Simulation summary

MS2 predicts that Si4GeC3 (P-43m) (remark: doubtful) has a density of states within about 0.4 eV of the Fermi level of 0.087 states/eV per atom.